{"formula": "Rb2BaMo2O8", "sg": "R-3m", "xc": "DFT-HSE06", "calculated least direct gap [eV]": 6.14}
{"formula": "SmScSeS2", "sg": "Pna21", "xc": "DFT-HSE06", "remark": "4f levels left out", "calculated least direct gap [eV]": 2.66, "calculated band gap with spin-orbit coupling [eV]": 2.54}